Q: What does HISS give for H-decorated O vacancy near the interface of amorphous Al2O3 on amorphous SiO2 (within non-crystalline Al2O3, 1.2 Å from interface no. 2) (remark: one site in one model; a metastable level in HSE06; the passivant doesn't stay bonded at the defect; includes a wider rearrangement of the stack; the same calculation in HSE06 missed its lab check)?
A: The E_t − E_v (+2/+1), a-Al2O3 is 2.14 eV.

Q: What does HSE06-D3(BJ)//r2SCAN+rVV10 give for the reaction O-AlMe(OiPr)* + O → O-Al(OiPr)(CH2)* + OH (hydrogen abstraction by a radical; following O-H* + AlMe2(OiPr) → O-AlMe(OiPr)* + CH4; the grafted Al is bonded to one O and one OH of the surface) on hydroxylated α-Al2O3(0001), with 15.3 bridging OH per nm² (1.37 nm² cell)?
A: The calculated pre-reaction bandgap of the thin slab with surface states included is 5.50 eV, the E_HOMO (slab, vs. vacuum, before reaction) is -6.43 eV, the E_LUMO − E_vac of the slab before reaction is -0.92 eV, the calculated electronic gap of the thin slab model with its surface states following the reaction and release of any volatile product is 3.77 eV, the energy of the slab's highest occupied state with respect to vacuum after reaction and desorption of any gaseous byproduct is -5.64 eV and the E_LUMO of the reacted slab vs. vacuum (any gas-phase product removed) is -1.87 eV.

Q: What does RPBE give for a single Pb adatom on bare tetragonal W2N(001), of the β-Mo2N type (remark: the same calculation in r2SCAN+rVV10 missed its lab check on metal adatoms; the surface is metastable, as it has a lower form)?
A: The E_ads (vs. isolated atom, negative = bound) is -3.434 eV.

Q: What does ωB97M-V/SMD//B3LYP-D4 give for the second transition state for cleavage of the Si–O bond in the SiO2 cluster model Si(OSiH3)3-OSiH3 by H2PO4⁻ in water (3 further explicit waters, etchant at 1 mol/L, associative path; at this point: Si-O breaks and H transfer)?
A: The Wiberg bond order (WBO) of the silicon–oxygen bond to the leaving group is 0.42, the net atomic charge of the silicon centre from intrinsic atomic orbitals is 1.85 e and the IAO partial charge of the leaving oxygen atom is -0.89 e.